Computed values

[PBEsol] Ni5Pt [#189]: enthalpy of formation = 0.0 eV atom⁻¹
[PET-OMat-S (machine-learned potential)] Nb2TiSi2C5 [#156]: enthalpy of formation = 0.0 eV atom⁻¹